Compound, Symmetry, Functional, Result
Y2TiPd3Ga4, P-4m2, r2SCAN, elastic modulus c11 120 GPa; elastic modulus c12 102 GPa; elastic modulus c13 107 GPa; elastic modulus c33 144 GPa; elastic modulus c44 37.4 GPa; elastic modulus c66 36.6 GPa
Ni4As3SeS4, R3, r2SCAN, elastic modulus c11 179 GPa; elastic modulus c12 59.7 GPa; elastic modulus c13 61.7 GPa; elastic modulus c33 173 GPa; elastic modulus c44 65.5 GPa; elastic modulus c14 1.2 GPa
BaMg12, I4/mmm, r2SCAN, elastic modulus c11 82.0 GPa; elastic modulus c12 7.0 GPa; elastic modulus c13 15.2 GPa; elastic modulus c33 69.1 GPa; elastic modulus c44 21.0 GPa; elastic modulus c66 21.5 GPa
Sr3B6O11(OH)2, P-1, r2SCAN, elastic modulus c24 -16.7 GPa; elastic modulus c25 4.8 GPa; elastic modulus c26 -13.3 GPa; elastic modulus c34 -7.6 GPa; elastic modulus c35 -18.4 GPa; elastic modulus c36 -3.6 GPa